Simulation summary

unsupported (111) nanosheet comprising 5 cationic layers of orthorhombic Pca21-ZrO2, [001] polar axis, 1×2 in-plane cell, 3 F⁻ per 92 Å² cell added to the positive side, each paired with one F replacing O on the negative side
functional: r2SCAN on r2SCAN+rVV10 geometries
remark: not checked against measurements; includes the effect of the field from its faces' net charge
area-normalized excess energy ΔE/2A (average of both faces, relative to the crystal and free HF and H2O at 0 K): 0.582 J m-2
total energy referenced to the monoclinic (P21/c) bulk crystal and isolated HF and H2O at T = 0 K: 216.3 meV per cation
formation energy per surface charge pair from the bare film and HF, with H2O as byproduct (negative values are favorable): -2.918 eV

unsupported (001) nanosheet comprising 6 cationic layers of orthorhombic Pca21-HfO2, polar c axis, 1×2 supercell, 3 OH⁻ adsorbed on the positive surface and as many H⁺ on the negative surface per 52 Å² cell
functional: PBEsol on r2SCAN+rVV10 geometries
remark: not checked against measurements; includes the effect of the field from its faces' net charge
surface excess energy per unit area relative to the parent crystal and gaseous H2O at 0 K, averaged over both sides: 0.792 J m-2
formation energy relative to monoclinic P21/c bulk and gas-phase H2O at 0 K: 275.9 meV per cation